Calculations on the (100) surface plane of bismuth indium oxide (Bi2In3O8) in C2/m with r²SCAN yield a workfunction of 4.8 eV.
Calculations on VO2F in Pbam with r2SCAN+U yield a net spin moment of 0.0 Bohr magnetons per atom.
Calculations on the Sc-Ti-Fe-Co compound ScTiFeCo in F-43m with r²SCAN yield a cell volume per atom of 14 Å3/atom.
With rev-vdW-DF2, we obtain for TaPo2Te3 in Cmcm a net spin moment of 0.0 Bohr magnetons per atom.
Calculations on ScRhB2O6 in R-3 with r²SCAN yield a bulk elastic modulus of 199 GPa.
Calculations on 2H-NbLiS2 in P63/mmc with Meep, on r2SCAN with the gap of HSE06 yield an extinction ratio of the wire-grid polariser at a wavelength of 248 nm of 44.2 dB and a wire grid polarizer transmission (248 nm) of 30 %.
Calculations on the (20-21) surface of Pd3Pb2Sb in P63/mmc with GGA-PBEsol yield a surface energy γ of 0.9 J/m2.
With r2SCAN+rVV10, we obtain for potassium zinc arsenide (KZnAs) in P-6m2 a net spin moment of 0.0 Bohr magnetons per atom.
Calculations on the Fe-Co-Sn compound Fe6CoSn in R-3m with r²SCAN yield a maximum local magnetic moment of 2.99 Bohr magnetons, a μ_0M of 2.06 T, a Fermi-level spin polarization magnitude of 34 % and an E(lowest non-FM order) − E(FM) of 52 meV per magnetic atom.
Calculations on yttrium indium oxide (YInO2) in Cm with r²SCAN yield a net spin moment of 0.0 Bohr magnetons per atom.
Calculations on Bi2LaTe4I in P63mc with HSE06 with spin-orbit coupling yield a HSE06+SOC band gap of 0.20 eV, a spin splitting at the top of the valence band with the HSE06 hybrid functional of 173 meV, a HSE06 linear spin-splitting constant α_VBM of 2.10 eV Å, a HSE06 Rashba fraction of the VBM spin texture of 100 %, a fraction of the valence-band-edge spin texture along a single axis (HSE06) of 50 % and an overall uniaxial spin fraction at the valence band maximum in HSE06 of 50 %.
Calculations on Mg2GeO4 in I-42d with r²SCAN yield an enthalpy of formation of -2.5 eV per atom.
With HSE, we obtain for zirconium niobium oxide (ZrNb3O6) in R-3 a theoretical E_g^dir of 2.22 eV, a theoretical band gap with SOC of 1.95 eV, a calculated density of 5.56 g/cc and an energy above the lowest-energy combination of other phases of -40 meV atom⁻¹.
With r2SCAN+U+rVV10, we obtain for manganese vanadium chloride (MnV3Cl8) in P-3m1 an enthalpy of formation of -1.6 eV per atom.
With HSE, we obtain for YInN2 in R-3m a theoretical E_gap of 2.7 eV.
With r2SCAN+rVV10, we obtain for cesium palladium carbide (Cs2PdC2) in P-3m1 an enthalpy of formation of 0.0 eV per atom.
With r²SCAN, we obtain for BaCu2O4 in I41/a a theoretical E_gap of 1.0 eV.
Calculations on calcium bismuth oxide (Ca11Bi2O11) in I4/mmm with r²SCAN yield a minimum plasma frequency over polarization directions of 0.07 eV, a ratio of the two largest principal plasma energies (smaller/larger) of 1, a flat-surface solar absorptance of 41 %, a visible light transmission (VLT) at 10 nm film thickness of 97 %, a −ε_1/ε_2 at 633 nm of 0.52 and a power reflection coefficient at 633 nm of 67 %.
With r²SCAN, we obtain for K2AsP in P212121 (temperature: 300) a c-axis κ_lat at 300 K from first-principles Boltzmann transport (r²SCAN) of 0.80 W/mK.
Calculations on copper gold vanadium selenide (Cu2AuVSe4) in P-42c with perturbation theory (r2SCAN) yield a clamped-ion permittivity ε_∞ used for AMSET transport calculations of 8.2.
Calculations on TaKSeS in P63mc with r2SCAN+rVV10 yield a calculated density of 6.57 g/cc, an energy above the lowest-energy combination of other phases of 66 meV atom⁻¹ and a cohesive energy of 4.98 eV per atom.
Calculations on strontium yttrium telluride (SrY3Te4) in P63mc with r²SCAN yield a ratio of the two largest principal plasma energies (smaller/larger) of 1, a flat-surface solar absorptance of 55 %, a visible light transmission (VLT) at 200 nm film thickness of 4 %, a −ε_1/ε_2 at 555 nm of 0.00, a power reflection coefficient at 555 nm of 13 % and a difference in %R between polarizations (λ = 555 nm) of 15 points.
With r²SCAN, we obtain for ThOsSb3 in Pbcm (remark: with spin-orbit coupling) an energy above the lowest-energy combination of other phases of 87 meV atom⁻¹.
Calculations on Cu3Al4Si4 in Ibam with r²SCAN yield an enthalpy of formation of 0.1 eV per atom.